Calculated properties

Calculations on the band of the Si-O stretch of O bonded to Hf and Si (mixed with the C-C stretch of CH3 bonded to C; the higher in wavenumber of 2 such; one mode per cell) at the reacting site before the step (O)2Hf(NEtMe)2* + H2O → (O)2Hf(NEtMe)(OH)* + HNEtMe (earlier: Hf(NEtMe)4 binds at O-H and loses NEtMe as HNEtMe, then the grafted group loses NEtMe as HNEtMe to another O-H) on OH-terminated amorphous SiO2 (4.1 OH nm⁻²) (slab model with a cell area of 1.5 nm²) with PBEsol (remark: one small patch, and a learned potential made the glass) yield a mean length of the bonds involved in the stretch of 1.610 angstrom.

Calculations on the band of the Ge-Si stretch of SiH2 bonded to Cl and Ge (mixed with the motion of the slab's own bonds; one mode per cell) at the reacting site after the step SiH3Cl(g) → SiH2Cl* + H* (at the two atoms of one dimer (bare Si and bare Ge)) on clean Si(001)-(2×1) surface (slab model with a cell area of 2.4 nm²) with rev-vdW-DF2 (remark: the product may have lower forms) yield a mean length of the bonds involved in the stretch of 2.386 angstrom.

Calculations on the band of the Si-N stretch of NH2 bonded to Si (mixed with the motion of the slab's own bonds; rock of NH2 bonded to Si; 5 modes per cell) at the reacting site after the step N-H* + HfI4 → N-HfI3* + HI on NH2/NH-terminated β-Si3N4(0001) (6.0 NH2 nm⁻², 6.0 NH nm⁻²) (slab model with a cell area of 1.5 nm²) with PBEsol (remark: the product may have lower forms) yield a mean length of the bonds involved in the stretch of 1.728 angstrom.

Calculations on the band of the Mo-O stretch of O bonded to Al and Mo (one mode per cell) at the reacting site after the step O-MoCl4* + H2O → O-MoCl3(OH)* + HCl (earlier: MoCl5 binds at O-H and loses Cl as HCl) on hydroxylated α-Al2O3(0001), with 15.3 bridging OH per nm² (1.4 nm² cell) with PBEsol (remark: the product may have lower forms) yield a mean length of the bonds involved in the stretch of 1.734 angstrom.

With PBEsol, we obtain for the band of the symmetric Mo-O stretch of O bonded to Mo (one mode per cell) at the reacting site after the step O-H* + MoO2Cl2 → O-MoO2Cl* + HCl on OH-terminated amorphous InGaZnO4 (6.9 OH nm⁻²) (slab model with a cell area of 1.2 nm²) (remark: one small patch, and a learned potential made the glass; the product may have lower forms) a mean length of the bonds involved in the stretch of 1.700 angstrom.

With r2SCAN+rVV10, we obtain for the band of the Ge-H stretch of GeH3 bonded to Ir (2 modes per cell) at the reacting site after the step GeH4 → GeH3* + H* on Ir(111) (clean) (slab model with a cell area of 1.0 nm²) (remark: the product may have lower forms) a mean length of the bonds involved in the stretch of 1.537 angstrom and a Cartesian force constant of the bonded pair projected onto the bond axis of 14.8 eV/Å².

With rev-vdW-DF2, we obtain for the band of the symmetric C-H stretch of CH3 bonded to Si (the higher in wavenumber of 2 such; 2 modes per cell) at the reacting site after the step SiMe3Cl → SiMe3* + Cl* on (-111)-oriented monoclinic HfO2 with a bare surface (slab model with a cell area of 1.3 nm²) (remark: the product may have lower forms) a mean length of the bonds involved in the stretch of 1.103 angstrom.

With rev-vdW-DF2, we obtain for the band of the symmetric C-H stretch of CH3 bonded to O (one mode per cell) at the reacting site after the step MeOH → OMe* + H* (MeOH dissociates at a bond to H) on ruthenium(0001) carrying a quarter monolayer of oxygen in hcp hollows, (2×2) (slab model with a cell area of 1.0 nm²) (remark: the product may have lower forms) a mean length of the bonds involved in the stretch of 1.102 angstrom.